compound & case & theory & remark & segregation energy at the most stable site, relative to an interstitial site in bulk Cu (negative = favorable segregation) [eV] \\
\hline
H at the Σ13 symmetric tilt grain boundary of fcc Cu with boundary plane (510) and tilt axis [001] & solute concentration at the boundary of 1 atom/0.98 nm² & RPBE & the same calculation in r2SCAN missed its lab check & -0.23 \\